At the r²SCAN level, Ti3RePd2 (P4/mmm) (on the lattice of Ti3ReNi2) shows a frequency of the lowest Γ-point optical mode (negative values denote imaginary frequencies) of 107.2 cm^-1.
According to r²SCAN, NaY2AgSe4 (P2/m) (at 2 GPa) has a frequency of the lowest Γ-point optical mode (negative values denote imaginary frequencies) of 34.03 cm^-1, a ⟨ε_∞⟩ of 6.644 and a mean long-wavelength refractive index of 2.578.
At the PET-OMat-S+D3(BJ) (machine-learned potential) level, 1T-SnSe2 (P-3m1) (uniaxial strain ∥ [11-20]: +4.5%, transverse dimensions constant) shows a frequency of the lowest Γ-point optical mode (negative values denote imaginary frequencies) of 115.3 cm^-1.
According to HSE, trigonal Sc2HfRh2 (P-3m1) has a frequency of the lowest Γ-point optical mode (negative values denote imaginary frequencies) of 128.5 cm^-1.
According to HISS, orthorhombic Ni2CuAl3 (Cmmm) has a frequency of the lowest Γ-point optical mode (negative values denote imaginary frequencies) of 85.29 cm^-1.
At the PET-OMAD-S (machine-learned potential) level, tetragonal Nb2Ag (I4/mmm) shows a frequency of the lowest Γ-point optical mode (negative values denote imaginary frequencies) of 109.3 cm^-1.
At the CHGNet 0.3.0 (machine-learned potential) level, Mg2ScSn (P4/mmm) (-1.2% biaxial strain in the (001) plane) shows a frequency of the lowest Γ-point optical mode (negative values denote imaginary frequencies) of 34.99 cm^-1.
According to PET-OMat-S (machine-learned potential), HgCrF6 (R-3) has a frequency of the lowest Γ-point optical mode (negative values denote imaginary frequencies) of 69.57 cm^-1.
According to HSE, orthorhombic Fr4AuBr3 (Cmmm) has a frequency of the lowest Γ-point optical mode (negative values denote imaginary frequencies) of 19.37 cm^-1.
At the GGA-PBEsol level, NaPSe2 (R-3m) (remark: doubtful) shows a frequency of the lowest Γ-point optical mode (negative values denote imaginary frequencies) of 93.59 cm^-1, a ⟨ε_∞⟩ of 17.16 and a mean long-wavelength refractive index of 4.142.
At the r²SCAN level, tetragonal InB3As2Sb2 (P-4m2) shows a frequency of the lowest Γ-point optical mode (negative values denote imaginary frequencies) of 58.82 cm^-1.
According to PET-MAD-S 1.6 (machine-learned potential), Mg3WP3 (Cmcm) has a frequency of the lowest Γ-point optical mode (negative values denote imaginary frequencies) of -66.57 cm^-1.
At the r2SCAN+D3(BJ)-ATM level, tetragonal Na2AlGaTe4 (I-42m) shows a frequency of the lowest Γ-point optical mode (negative values denote imaginary frequencies) of 62.55 cm^-1.
At the HSE06+D3(BJ) level, trigonal InPbS3 (P-31m) shows a frequency of the lowest Γ-point optical mode (negative values denote imaginary frequencies) of 25.43 cm^-1.
At the r²SCAN level, cubic KAg3TiSe4 (P-43m) shows a frequency of the lowest Γ-point optical mode (negative values denote imaginary frequencies) of 33.03 cm^-1, a ⟨ε_∞⟩ of 5.121, a mean long-wavelength refractive index of 2.263 and a birefringence (n_e − n_o) of 0.000.
According to GGA-PBEsol, tetragonal InAlPb2 (P4/mmm) has a frequency of the lowest Γ-point optical mode (negative values denote imaginary frequencies) of 39.70 cm^-1.